DFT results

Task: estimate the PET-OMAD-S (machine-learned potential) result for AgSO₄ (#2) (-3% biaxial strain in the (010) plane).
Answer: V/N 13.5 Å^3/atom

Task: estimate the HLE17 result for IF3 (Cmc21) (at 1 GPa).
Answer: calculated energy band gap 1.77 eV

Q: What does HSE06 give for AlZn₂ (#65) (on the lattice of Ag2Al)?
A: The N(E) within ~0.2 eV of E_F is 0.281 states/eV per atom.

Q: What does PET-MAD-S 1.6 (machine-learned potential) give for Na₃Fr₂I₃Cl₂ (#8)?
A: The ΔE_f is -1.83 eV atom⁻¹.

Task: estimate the rVV10 result for CaSnCl4 (C2/m).
Answer: isotropic shear modulus μ (Hill approximation) 9.36 GPa, Young's modulus (Voigt–Reuss–Hill average) 24.25 GPa and polycrystalline Poisson's ratio ν (Hill average) 0.295

Q: What does r2SCAN give for IrRuSc₂ (#123) (on the lattice of Sc2RuNi) (remark: doubtful)?
A: The N(E) within ~0.2 eV of E_F is 0.344 states/eV per atom.

Task: estimate the MACE-MPA-0 (machine-learned potential) result for SrAu2SiSSe3 (P1).
Answer: isotropic shear modulus μ (Hill approximation) 6.64 GPa, Young's modulus (Voigt–Reuss–Hill average) 18.01 GPa, polycrystalline Poisson's ratio ν (Hill average) 0.356, longitudinal wave velocity of the polycrystalline aggregate 2.247 km s⁻¹, aggregate shear-wave velocity V_S 1.063 km s⁻¹ and elastic Debye temperature θ_D 118.0 K

Task: estimate the r2SCAN result for TiMg₂O₄ (#12).
Answer: V/N 11.6 Å^3/atom

Task: estimate the HSE06 result for IrN₂ (#14) (+0.75% uniaxial strain along [100]).
Answer: V/N 9.0 Å^3/atom

Q: What does MACE-MPA-0 (machine-learned potential) give for Ru₂TaMg (#123)?
A: The lowest optical phonon frequency at Γ (imaginary shown as negative) is 110.7 cm⁻¹.

Task: estimate the r2SCAN+rVV10+SOC result for GaCuZnIr (#216).
Answer: V/N 13.3 Å^3/atom

Q: What does HSE06 give for NiSi₂P₃ (#44)?
A: The calculated energy band gap is 0.00 eV.

Q: What does PBEsol give for ZnBa₂O₃ (#71)?
A: The ΔE_f is -2.18 eV atom⁻¹.

Q: What does HISS+SOC give for PbNa₂Cl₆ (#164) (remark: without LO-TO splitting)?
A: The highest optical phonon frequency at Γ is 302 cm⁻¹.

Task: estimate the PET-OMAD-S (machine-learned potential) result for LiLaSrSSe₂ (#63).
Answer: lowest optical phonon frequency at Γ (imaginary shown as negative) 47.21 cm⁻¹

Task: estimate the PBEsol result for InAu₂Cu (#123).
Answer: elastic stiffness coefficient c13 135.2 GPa, elastic stiffness coefficient c33 160.1 GPa, elastic stiffness coefficient c44 45.18 GPa, unscreened plasma energy averaged over polarisation directions 8.409 eV, intraband plasma energy for polarisation parallel to the basal plane 8.280 eV and c-axis Drude plasma frequency 8.660 eV

Task: estimate the r2SCAN+D3(BJ) result for AlSc₃O₆ (#148).
Answer: static dielectric constant ε_0 12.9

Task: estimate the PBEsol result for PbNb₅ (#65).
Answer: theoretical density 10.12 g cm⁻³, avg. NN distance r_NN 2.815 angstrom, lattice constant a 4.640 angstrom, cell length b 13.75 angstrom, c-axis length 3.456 angstrom and mean distance between the Nb site and its first-shell neighbors 2.986 angstrom

Q: What does r2SCAN give for Al₂ZnTe₄ (#111)?
A: The static dielectric constant ε_0 is 9.9.

Task: estimate the PBEsol result for ordered Ba₀.₅Ca₀.₅AgAs (#164).
Answer: bulk modulus 56 GPa

Task: estimate the vdW-DF-cx result for SrO4Br2 (Ccce) (remark: doubtful: it relaxed to a cell whose proportions differ from the given one's by over 8%).
Answer: lowest optical phonon frequency at Γ (imaginary shown as negative) 64.60 cm⁻¹

Task: estimate the rVV10 result for 1T-HfSe₂ (remark: doubtful).
Answer: lattice thermal conductivity κ_L along c at 300 K 1.737 W/(m·K)

Q: What does SevenNet-l3i5 (machine-learned potential) give for ordered In₀.₂₅Ga₀.₅Al₀.₂₅Sb (#111) (-1% biaxial strain in the (001) plane) (remark: without LO-TO splitting)?
A: The highest optical phonon frequency at Γ is 270 cm⁻¹.

Task: estimate the HISS result for MgRhF6 (R-3).
Answer: V/N 12.9 Å^3/atom